DFT results

As measured, SiHfO4 (zircon type (hafnon), I41/amd) has a density of 6.97 g/cm³ (synthetic). Calculations on SiHfO4 (P4/nbm) with PBEsol (remark: doubtful) yield a calculated density of 7.896 g/cm^3.
With r2SCAN, we obtain for V$_2$WP$_3$ (P$\bar{6}$2c) a calculated density of 7.646 g/cm^3, a mean NN distance of 2.402 angstrom, a lattice parameter a of 5.492 angstrom, a unit-cell edge length c of 6.296 angstrom and a mean P-site bond distance (CN = 6) of 2.414 angstrom.
Calculations on BiSbO2Te2 (Cmmm) with PBE yield a calculated density of 6.967 g/cm^3, a mean NN distance of 2.478 angstrom, a lattice parameter a of 7.344 angstrom, a unit-cell parameter b of 12.02 angstrom, a unit-cell edge length c of 3.336 angstrom and a d$_{avg}$ (Te site to first-shell neighbours) of 3.045 angstrom.
Experiment gives ScPO4 (pretulite, I41/amd) at ambient pressure a density of 3.71 g/cm³ (calculated from X-ray cell). Calculations on scandium(III) phosphate (P3$_1$21) (at 15 GPa) with PBEsol yield a calculated density of 4.105 g/cm^3, a mean NN distance of 1.636 angstrom and a mean Sc-site bond distance (CN = 4) of 2.190 angstrom.
Calculations on HfZrTi$_2$Mo$_8$ (P3m1) with PBE yield a calculated density of 8.893 g/cm^3, a mean NN distance of 2.761 angstrom, a lattice parameter a of 5.355 angstrom, a unit-cell edge length c of 8.518 angstrom and a d$_{avg}$ (Mo site to first-shell neighbours) of 2.851 angstrom.
In the lab, C (P63/mmc) shows a density of 2.267 g/cm³ (graphite, 288 K, X-ray density) and a = 2.461, c = 6.701 Å (hexagonal, 293 K). With rVV10, we obtain for 2H graphite (carbon) a calculated density of 2.239 g/cm^3, a mean NN distance of 1.426 angstrom, a lattice parameter a of 2.470 angstrom, a unit-cell edge length c of 6.743 angstrom and a closest interatomic contact involving carbon of 1.426 angstrom.
Experimentally, PbSnO3 (phase not stated) has a density of 8.1 g/cm³. Calculations on cubic perovskite PbSnO3 (Pm-3m) with PBE yield a calculated density of 8.838 g/cm^3, a mean NN distance of 2.234 angstrom, a lattice parameter a of 4.126 angstrom and a mean Sn-site bond distance (CN = 6) of 2.063 angstrom.
With PBEsol, we obtain for NbSiC$_2$ (P6$_3$mc) a calculated density of 4.944 g/cm^3, a mean NN distance of 1.954 angstrom, a lattice parameter a of 3.202 angstrom, a unit-cell edge length c of 10.97 angstrom and a mean Nb-site bond distance (CN = 4) of 2.074 angstrom.
Calculations on La$_4$Mn$_3$CoSi$_4$ (Pmm2) with PBEsol yield a calculated density of 6.334 g/cm^3, a mean NN distance of 2.566 angstrom, a lattice parameter a of 4.046 angstrom, a unit-cell parameter b of 8.101 angstrom, a unit-cell edge length c of 7.133 angstrom and a mean Co-site bond distance (CN = 4) of 2.321 angstrom.
Calculations on MgSc$_2$ZrO$_6$ (P2$_1$/c) with PBEsol yield a calculated density of 4.564 g/cm^3, a mean NN distance of 2.037 angstrom, a lattice parameter a of 7.714 angstrom, a unit-cell parameter b of 5.181 angstrom, a unit-cell edge length c of 5.494 angstrom and a lattice parameter β (conventional cell) of 92.52 °.
Calculations on Ge$_2$HfZrO$_6$ (R3m) with PBEsol yield a calculated density of 6.075 g/cm^3, a mean NN distance of 1.990 angstrom, a lattice parameter a of 5.775 angstrom, a unit-cell edge length c of 14.51 angstrom and a mean Ge-site bond distance (CN = 3) of 1.986 angstrom.
Calculations on WTi$_3$N$_4$ (P$\bar{3}$m1) with LDA yield a calculated density of 8.411 g/cm^3, a mean NN distance of 2.115 angstrom, a lattice parameter a of 2.850 angstrom, a unit-cell edge length c of 10.76 angstrom and a mean Ti-site bond distance (CN = 6) of 2.113 angstrom.
Measurements on TaGe2 (P6222) find a density of 11.392 g/cm³ (CrSi2 type, X-ray density) and a = 4.958, c = 6.751 Å (CrSi2 type). Calculations on C40 tantalum digermanide with r2SCAN yield a calculated density of 11.26 g/cm^3, a mean NN distance of 2.660 angstrom, a lattice parameter a of 4.972 angstrom, a unit-cell edge length c of 6.742 angstrom and a closest interatomic contact involving tantalum of 2.674 angstrom.
Measurements on YRu2Ge2 (I4/mmm) find a = 4.225, c = 9.837 Å (CeAl2Ga2 type). Calculations on YRu$_2$Ge$_2$ (I4/mmm) with PBEsol yield a calculated density of 8.367 g/cm^3, a mean NN distance of 2.575 angstrom, a lattice parameter a of 4.205 angstrom, a unit-cell edge length c of 9.795 angstrom and a mean Y-site bond distance (CN = 18) of 3.274 angstrom.
In the lab, Bi2Se3 (R-3m) shows a density of 7.51 g/cm³ (298 K) and a = 4.14, c = 28.7 Å (tetradymite, 298 K). With r2SCAN, we obtain for Bi2Se3 (R-3m) a calculated density of 7.874 g/cm^3, a mean NN distance of 2.905 angstrom, a lattice parameter a of 4.143 angstrom, a unit-cell edge length c of 27.87 angstrom and a mean Se-site bond distance (CN = 6) of 2.935 angstrom.
Calculations on PtNi3 (Pmmm) with PBEsol yield a calculated density of 13.18 g/cm^3, a mean NN distance of 2.469 angstrom, a lattice parameter a of 2.599 angstrom, a unit-cell parameter b of 3.520 angstrom, a unit-cell edge length c of 5.110 angstrom and a mean Pt-site bond distance (CN = 12) of 2.573 angstrom.